Simulation summary

DFT-r2SCAN run on Zr7Mn2 (C2/m) finished: mean first-shell distance at the Zr site = 3.148 Å
DFT-PBEsol run on Zr3VAu2 (Cm) (remark: doubtful: the result may have an error that comes from the set-up or the analysis) finished: mean first-shell distance at the Zr site = 3.094 Å